DFT results

Task: estimate the Boltzmann transport at a constant relaxation time (r2SCAN's bands fitted to HSE06's, with spin-orbit coupling) result for SnS (space group P41212) (temperature: 600, bands: hse06, doping: 19).
Answer: thermopower at n = 10¹⁹ cm⁻³ and T = 600 K within the constant scattering time approximation -275 μV K⁻¹, electron inertial (conductivity) effective mass at 600 K for n = 10¹⁹ cm⁻³ 0.25 m_0, electron Fermi-surface complexity factor (carrier density 10¹⁹ cm⁻³, T = 600 K) 2.2, doping-optimized n-type power factor at 600 K for a 10 fs scattering time 15.4 μW/(cm K²), peak thermoelectric power factor (PF) for electrons along the most favorable axis at 600 K with a constant relaxation time of 10 fs 49.2 μW/(cm K²) and n-type PF_best/PF_worst at 600 K and the optimal doping for the best axis 1.3

Q: What does Boltzmann transport at a constant relaxation time (r2SCAN's bands fitted to HSE06's, with spin-orbit coupling) give for orthorhombic Ag₂ZnSiTe₄ (space group Pmn2₁) (temperature: 600, bands: hse06, doping: 19)?
A: The thermopower at n = 10¹⁹ cm⁻³ and T = 600 K within the constant scattering time approximation is -205 μV K⁻¹, the electron inertial (conductivity) effective mass at 600 K for n = 10¹⁹ cm⁻³ is 0.21 m_0, the electron Fermi-surface complexity factor (carrier density 10¹⁹ cm⁻³, T = 600 K) is 1.1, the doping-optimized n-type power factor at 600 K for a 10 fs scattering time is 21.2 μW/(cm K²), the peak thermoelectric power factor (PF) for electrons along the most favorable axis at 600 K with a constant relaxation time of 10 fs is 61.5 μW/(cm K²) and the n-type PF_best/PF_worst at 600 K and the optimal doping for the best axis is 33.9.

Q: What does Boltzmann transport at a constant relaxation time (r2SCAN's bands fitted to HSE06's, with spin-orbit coupling) give for orthorhombic Cu₃HgZn₂GaSiTe₈ (space group P222) (temperature: 600, bands: hse06, doping: 19)?
A: The thermopower at n = 10¹⁹ cm⁻³ and T = 600 K within the constant scattering time approximation is -195 μV K⁻¹, the electron inertial (conductivity) effective mass at 600 K for n = 10¹⁹ cm⁻³ is 0.22 m_0, the electron Fermi-surface complexity factor (carrier density 10¹⁹ cm⁻³, T = 600 K) is 0.9, the doping-optimized n-type power factor at 600 K for a 10 fs scattering time is 6.2 μW/(cm K²), the peak thermoelectric power factor (PF) for electrons along the most favorable axis at 600 K with a constant relaxation time of 10 fs is 6.6 μW/(cm K²) and the n-type PF_best/PF_worst at 600 K and the optimal doping for the best axis is 1.1.

Task: estimate the Boltzmann transport at a constant relaxation time (r2SCAN's bands fitted to HSE06's, with spin-orbit coupling) result for AgAlSi2As4 (space group I-4) (temperature: 600, bands: hse06, doping: 19).
Answer: thermopower at n = 10¹⁹ cm⁻³ and T = 600 K within the constant scattering time approximation -293 μV K⁻¹, electron inertial (conductivity) effective mass at 600 K for n = 10¹⁹ cm⁻³ 0.23 m_0, electron Fermi-surface complexity factor (carrier density 10¹⁹ cm⁻³, T = 600 K) 3.0, doping-optimized n-type power factor at 600 K for a 10 fs scattering time 51.3 μW/(cm K²), peak thermoelectric power factor (PF) for electrons along the most favorable axis at 600 K with a constant relaxation time of 10 fs 61.2 μW/(cm K²) and n-type PF_best/PF_worst at 600 K and the optimal doping for the best axis 1.8

Task: estimate the Boltzmann transport at a constant relaxation time (r2SCAN's bands fitted to HSE06's, with spin-orbit coupling) result for monoclinic BiSbSe₃S (space group Cm) (temperature: 600, bands: hse06, doping: 19).
Answer: thermopower at n = 10¹⁹ cm⁻³ and T = 600 K within the constant scattering time approximation -420 μV K⁻¹, electron inertial (conductivity) effective mass at 600 K for n = 10¹⁹ cm⁻³ 0.58 m_0, electron Fermi-surface complexity factor (carrier density 10¹⁹ cm⁻³, T = 600 K) 3.3, doping-optimized n-type power factor at 600 K for a 10 fs scattering time 28.3 μW/(cm K²), peak thermoelectric power factor (PF) for electrons along the most favorable axis at 600 K with a constant relaxation time of 10 fs 46.3 μW/(cm K²) and n-type PF_best/PF_worst at 600 K and the optimal doping for the best axis 3.9

Q: What does Boltzmann transport at a constant relaxation time (r2SCAN's bands fitted to HSE06's, with spin-orbit coupling) give for Na2AuP (space group Cmcm) (temperature: 600, bands: hse06, doping: 19)?
A: The thermopower at n = 10¹⁹ cm⁻³ and T = 600 K within the constant scattering time approximation is -280 μV K⁻¹, the electron inertial (conductivity) effective mass at 600 K for n = 10¹⁹ cm⁻³ is 0.21 m_0, the electron Fermi-surface complexity factor (carrier density 10¹⁹ cm⁻³, T = 600 K) is 2.9, the doping-optimized n-type power factor at 600 K for a 10 fs scattering time is 17.2 μW/(cm K²), the peak thermoelectric power factor (PF) for electrons along the most favorable axis at 600 K with a constant relaxation time of 10 fs is 41.0 μW/(cm K²) and the n-type PF_best/PF_worst at 600 K and the optimal doping for the best axis is 11.6.

Q: What does Boltzmann transport at a constant relaxation time (r2SCAN's bands fitted to HSE06's, with spin-orbit coupling) give for trigonal CaZn₂As₂ (space group P3̄m1) (temperature: 600, bands: hse06, doping: 19)?
A: The thermopower at n = 10¹⁹ cm⁻³ and T = 600 K within the constant scattering time approximation is -404 μV K⁻¹, the electron inertial (conductivity) effective mass at 600 K for n = 10¹⁹ cm⁻³ is 0.27 m_0, the electron Fermi-surface complexity factor (carrier density 10¹⁹ cm⁻³, T = 600 K) is 8.9, the doping-optimized n-type power factor at 600 K for a 10 fs scattering time is 54.8 μW/(cm K²), the peak thermoelectric power factor (PF) for electrons along the most favorable axis at 600 K with a constant relaxation time of 10 fs is 77.7 μW/(cm K²) and the n-type PF_best/PF_worst at 600 K and the optimal doping for the best axis is 8.5.

Task: estimate the Boltzmann transport at a constant relaxation time (r2SCAN's bands fitted to HSE06's, with spin-orbit coupling) result for orthorhombic PdBr₂ (space group Pnnm) (temperature: 600, bands: hse06, doping: 19).
Answer: thermopower at n = 10¹⁹ cm⁻³ and T = 600 K within the constant scattering time approximation -619 μV K⁻¹, electron inertial (conductivity) effective mass at 600 K for n = 10¹⁹ cm⁻³ 1.49 m_0, electron Fermi-surface complexity factor (carrier density 10¹⁹ cm⁻³, T = 600 K) 8.4, doping-optimized n-type power factor at 600 K for a 10 fs scattering time 91.1 μW/(cm K²), peak thermoelectric power factor (PF) for electrons along the most favorable axis at 600 K with a constant relaxation time of 10 fs 265.2 μW/(cm K²) and n-type PF_best/PF_worst at 600 K and the optimal doping for the best axis 73.2

Task: estimate the Boltzmann transport at a constant relaxation time (r2SCAN's bands fitted to HSE06's, with spin-orbit coupling) result for tetragonal Ga₂Te₅ (space group I4/m) (temperature: 600, bands: hse06, doping: 19).
Answer: thermopower at n = 10¹⁹ cm⁻³ and T = 600 K within the constant scattering time approximation -376 μV K⁻¹, electron inertial (conductivity) effective mass at 600 K for n = 10¹⁹ cm⁻³ 0.28 m_0, electron Fermi-surface complexity factor (carrier density 10¹⁹ cm⁻³, T = 600 K) 6.0, doping-optimized n-type power factor at 600 K for a 10 fs scattering time 49.5 μW/(cm K²), peak thermoelectric power factor (PF) for electrons along the most favorable axis at 600 K with a constant relaxation time of 10 fs 56.2 μW/(cm K²) and n-type PF_best/PF_worst at 600 K and the optimal doping for the best axis 1.4

Q: What does Boltzmann transport at a constant relaxation time (r2SCAN's bands fitted to HSE06's, with spin-orbit coupling) give for CdAlSbTe (space group R3m) (temperature: 600, bands: hse06, doping: 19)?
A: The thermopower at n = 10¹⁹ cm⁻³ and T = 600 K within the constant scattering time approximation is -188 μV K⁻¹, the electron inertial (conductivity) effective mass at 600 K for n = 10¹⁹ cm⁻³ is 0.15 m_0, the electron Fermi-surface complexity factor (carrier density 10¹⁹ cm⁻³, T = 600 K) is 1.5, the doping-optimized n-type power factor at 600 K for a 10 fs scattering time is 39.4 μW/(cm K²), the peak thermoelectric power factor (PF) for electrons along the most favorable axis at 600 K with a constant relaxation time of 10 fs is 51.4 μW/(cm K²) and the n-type PF_best/PF_worst at 600 K and the optimal doping for the best axis is 3.1.

Task: estimate the Boltzmann transport at a constant relaxation time (r2SCAN's bands fitted to HSE06's, with spin-orbit coupling) result for orthorhombic GeSbSe (space group Pnna) (temperature: 600, bands: hse06, doping: 19).
Answer: thermopower at n = 10¹⁹ cm⁻³ and T = 600 K within the constant scattering time approximation -375 μV K⁻¹, electron inertial (conductivity) effective mass at 600 K for n = 10¹⁹ cm⁻³ 0.40 m_0, electron Fermi-surface complexity factor (carrier density 10¹⁹ cm⁻³, T = 600 K) 3.5, doping-optimized n-type power factor at 600 K for a 10 fs scattering time 26.5 μW/(cm K²), peak thermoelectric power factor (PF) for electrons along the most favorable axis at 600 K with a constant relaxation time of 10 fs 33.4 μW/(cm K²) and n-type PF_best/PF_worst at 600 K and the optimal doping for the best axis 2.1

Q: What does Boltzmann transport at a constant relaxation time (r2SCAN's bands fitted to HSE06's, with spin-orbit coupling) give for monoclinic BaSe₂ (space group C2/c) (temperature: 600, bands: hse06, doping: 19)?
A: The thermopower at n = 10¹⁹ cm⁻³ and T = 600 K within the constant scattering time approximation is -479 μV K⁻¹, the electron inertial (conductivity) effective mass at 600 K for n = 10¹⁹ cm⁻³ is 0.30 m_0, the electron Fermi-surface complexity factor (carrier density 10¹⁹ cm⁻³, T = 600 K) is 18.6, the doping-optimized n-type power factor at 600 K for a 10 fs scattering time is 99.0 μW/(cm K²), the peak thermoelectric power factor (PF) for electrons along the most favorable axis at 600 K with a constant relaxation time of 10 fs is 234.0 μW/(cm K²) and the n-type PF_best/PF_worst at 600 K and the optimal doping for the best axis is 293.1.

Task: estimate the a constant relaxation time in r2SCAN result for monoclinic PbSn₂GeTe₄ (space group Cm) (temperature: 600, doping: 19).
Answer: thermopower at n = 10¹⁹ cm⁻³ and T = 600 K within the constant scattering time approximation -362 μV K⁻¹ and p-type Seebeck coefficient S (10¹⁹ cm⁻³, 600 K, CRTA) 378 μV K⁻¹